When tin on the gallium site near the interface of a-Al₂O₃ on a-InGaZnO₄ (depth in a-InGaZnO₄ = 6.9 Å, relative to interface 1) is calculated with DFT-HSE06 (remark: one site in one model; shallow levels aren't counted), the charge state stable throughout the band gap of amorphous InGaZnO₄ is 1 e.